Calculated properties

- La6AgGa2 (space group Immm, No. 71): r²SCAN cell volume per atom 31.6 Å³/atom
- KLi2Sc3S6 (space group C2/m): r²SCAN distance between the nearest scandium and sulfur atoms 2.53 Å, distance between the nearest lithium and sulfur atoms 2.59 Å, distance between the nearest potassium and sulfur atoms 2.92 Å
- Ba6NiPt (space group P-31c): r²SCAN net spin moment 0.03 μB per atom
- C14H15ClO2 (space group P21, No. 4): r2SCAN+rVV10 calculated direct gap Eg^dir 3.95 eV
- CrPd6Sb (space group P4/mmm, No. 123): r²SCAN distance between the nearest chromium and palladium atoms 2.77 Å, dNN(Pd–Pd) 2.77 Å, distance between the nearest palladium and antimony atoms 2.81 Å
- NdSF (space group P4/nmm): r²SCAN G 54.7 GPa, Young's modulus of elasticity 140 GPa, Poisson ratio 0.28, theoretical density 6.01 g/cm^3, modulus of hydrostatic compression 107 GPa, AU 0.13 [observed: density 6.1 g/cm³ (tetragonal PbFCl type, 298 K, directly measured, not X-ray)]
- Ba8Au3 (space group R-3, No. 148): r²SCAN stiffness matrix element C11 16.1 GPa, stiffness matrix element C12 8.1 GPa, stiffness matrix element C13 12.4 GPa, stiffness matrix element C33 27.5 GPa, stiffness matrix element C44 9.8 GPa, stiffness matrix element C14 3.0 GPa
- PrSbO4 (space group P21/c, No. 14): GW (G0W0 from r2SCAN) (remark: 4f levels left out) calculated band gap 4.59 eV
- Tl2NiMn2O6 (space group R-3): r2SCAN+U+rVV10 cell volume per atom 14.6 Å³/atom
- Mg5Ti (space group Pmma): r²SCAN distance between the nearest magnesium and titanium atoms 2.94 Å, dNN(Mg–Mg) 2.98 Å
- Mg8Zr (space group I4/mmm, No. 139): r²SCAN ε′(633 nm) -18, ε″(633 nm) 33
- AlW4S8 (space group F-43m, No. 216): r²SCAN average Bader charge of Al 2.33 e, average Bader charge of W 1.38 e, average Bader charge of S -0.98 e